Calculated properties

At the r2SCAN+rVV10 level, LaP (100) covered by Cr3C2 (001) (remark: this method failed a lab check: work of separation) shows an ideal work of separation of 2.47 J/m².